W2N3I3 (Pm) was studied in DFT-HSE06 (remark: doubtful), where its near-Fermi-level density of states (DOS, window half-width ≈ 0.2 eV) equals 0.187 states/eV per atom.

Within MACE-MPA-0 (machine-learned potential), PbMgLa<sub>2</sub>O<sub>5</sub> (Immm, No. 71) is found to have a bulk modulus K of 103 GPa.

Within MACE-MPA-0 (machine-learned potential), CrC (Fm-3m) is found to have a bulk modulus K of 350 GPa.

Within DFT-HSE06, Si<sub>5</sub>GeP<sub>8</sub> (Cc, No. 9) is found to have a calculated energy band gap of 1.19 eV.

Within TASK, KMgBiI<sub>6</sub> (P312, No. 149) (under biaxial strain of +0.5% in the (0001) plane) is found to have an electron effective mass of 2.36 m₀.

Within DFT-PBEsol, Fe<sub>2</sub>PtPd (Pmmm, No. 47) is found to have a softest optical mode frequency at q = 0 (negative if unstable) of 91.57 cm⁻¹.

Within SevenNet-0 (machine-learned potential), Mn2CrGeS6 (R3) is found to have an average volume per atom of 17.7 Å3/atom.

Within DFT-r2SCAN, ScPt<sub>5</sub>As (P4/mmm, No. 123) is found to have a mass density of 16.03 g/cm³, a mean nearest-neighbour distance of 2.615 angstrom, a lattice parameter along the a axis of 4.012 angstrom, a length of lattice vector c of 7.048 angstrom and an average distance from the Pt site to its first coordination shell of 2.803 angstrom.

NiSiP<sub>2</sub> (P-4m2, No. 115) (under biaxial strain of -0.5% in the (001) plane) was studied in DFT-PBEsol, where its near-Fermi-level density of states (DOS, window half-width ≈ 0.2 eV) equals 0.378 states/eV per atom, its mean Fermi speed equals 5.222 10⁵ m/s, its E(ε) − E(0) equals 0.235 meV/atom and its average in-plane stress (σ<sub>xx</sub> + σ<sub>yy</sub>)/2 (tensile > 0) equals -0.598 GPa.

MnFe<sub>6</sub>Ge<sub>6</sub> (P6/mmm, No. 191) was studied in PET-OMat-S (machine-learned potential), where its average volume per atom equals 13.4 Å3/atom.

Within PET-MAD-S 1.6 (machine-learned potential), Au<sub>2</sub>ScInS<sub>4</sub> (P222<sub>1</sub>, No. 17) is found to have an average volume per atom of 24.1 Å3/atom.

RbKCu4Cl4I2 (Pm) (+4.5% biaxial strain in the (100) plane, other dimensions held) was studied in DFT-HSE06, where its calculated energy band gap equals 3.34 eV.

Zr<sub>4</sub>NbN<sub>4</sub> (I4/m, No. 87) was studied in DFT-PBEsol, where its ΔH<sub>f</sub> equals -1.72 eV atom⁻¹.

Within DFT-r2SCAN, Co<sub>6</sub>Sn<sub>5</sub>Al (Cmmm, No. 65) (FM state) is found to have a ΔH<sub>f</sub> of 0.14 eV atom⁻¹.

Within DFT-HSE06, cadmium selenide (CdSe) (P4<sub>2</sub>/mnm, No. 136) (under biaxial strain of +3% in the (100) plane) is found to have a calculated minimum direct band gap of 1.479 eV and an average in-plane stress (σ<sub>xx</sub> + σ<sub>yy</sub>)/2 (tensile > 0) of 1.712 GPa. Experimentally, unstrained CdSe (P63mc) has a band gap of 1.75 eV (298 K).

Within GW (G₀W₀@r2SCAN), Pb<sub>4</sub>SnSe<sub>2</sub>Te<sub>3</sub> (R-3m, No. 166) (under biaxial strain of +2.25% in the (0001) plane) is found to have a calculated minimum direct band gap of 0.696 eV.